* Hf2Fe3Co (R-3m): r²SCAN modulus of rigidity 88.1 GPa, tensile modulus 224 GPa, negative ratio of transverse to axial strain 0.27, mass density 11.3 g/cm^3, bulk modulus −V(∂P/∂V) 162 GPa, elastic anisotropy index Aᵁ 0.21
* MgIn2CrF6 (I4/mmm): r²SCAN+U chromium site moment 3.14 μB
* Cs2PbAs2S6 (P-3m1): r²SCAN+rVV10 Vzz at the As nucleus -20.6 ×10²¹ V/m², As quadrupolar asymmetry parameter ηQ 0.00, As quadrupolar coupling magnitude 155 MHz, highest-frequency As NQR line 77.4 MHz, Vzz at the S nucleus -16.0 ×10²¹ V/m², S quadrupolar asymmetry parameter ηQ 0.87
* CaLaY2Se4 (P2/m): r²SCAN+rVV10 heat of formation -2.16 eV atom⁻¹
* GeVMoO6 (Pc): r²SCAN+U average electron effective mass 3.80 m_e
* Nb3Mo5 (Im-3m): r²SCAN heat of formation -0.11 eV atom⁻¹
* Sn4TeSeS2 (P2/m): r²SCAN+rVV10 stiffness matrix element C11 93.4 GPa, stiffness matrix element C12 27.4 GPa, stiffness matrix element C13 41.7 GPa, stiffness matrix element C22 96.2 GPa, stiffness matrix element C23 44.2 GPa, stiffness matrix element C33 79.3 GPa
* Y3Mo2N6 (I4/mmm): r²SCAN number of electrons in occupied 4d states per Y atom 1.4, centre of gravity of the occupied Y 4d states with respect to the Fermi energy -4.12 eV, number of electrons in occupied 4d states per Mo atom 4.0, centre of gravity of the occupied Mo 4d states with respect to the Fermi energy -5.01 eV, number of electrons in occupied 2p states per N atom 4.1, centre of gravity of the occupied N 2p states with respect to the Fermi energy -4.47 eV
* BiSb (R3m): HSE computed minimum direct band gap 0.45 eV, computed Eg (with SOC) 0.00 eV
* Fe2Co2Al (R-3m): r²SCAN number of electrons in occupied 3d states per Fe atom 6.7, centre of gravity of the occupied Fe 3d states with respect to the Fermi energy -2.98 eV, number of electrons in occupied 3d states per Co atom 7.8, centre of gravity of the occupied Co 3d states with respect to the Fermi energy -2.65 eV, number of electrons in occupied 3p states per Al atom 2.8, centre of gravity of the occupied Al 3p states with respect to the Fermi energy -3.98 eV
* Mg6Ni5Cu (Cmmm): r²SCAN total magnetic moment per atom 0.10 μB per atom
* AgCuAsS4 (I-4): r²SCAN mean net atomic charge of Ag from Bader analysis 0.51 e, mean net atomic charge of Cu from Bader analysis 0.66 e, mean net atomic charge of As from Bader analysis 1.14 e, mean net atomic charge of S from Bader analysis -0.58 e
* Y2NiPtSi4 (Amm2): r²SCAN product of resistivity and electron mean free path along the least favourable axis 24.2 ×10⁻¹⁶ Ω m²
* HfRhIrGa (I-4m2): r²SCAN first-neighbor distance r(Hf–Ir) 2.73 angstrom, first-neighbor distance r(Hf–Rh) 2.73 angstrom, first-neighbor distance r(Rh–Ga) 2.73 angstrom
* Ni8As2P (C2/m): r²SCAN CIE L* 78, a* 2, b* (CIELAB color) 8, C* 8
* Mn3Pt (P6_3/mmc): r²SCAN product of resistivity and electron mean free path along the least favourable axis 20.6 ×10⁻¹⁶ Ω m², current spin polarization 3 %